Calculated properties

Sr₂SbCl (R3̄m) / HSE06 hybrid DFT / calculated smallest valence-to-conduction band separation at the same k-point 1.61 eV
TiCs₂Cl₆ (Fm3̄m) / HSE06 hybrid DFT / calculated smallest valence-to-conduction band separation at the same k-point 3.59 eV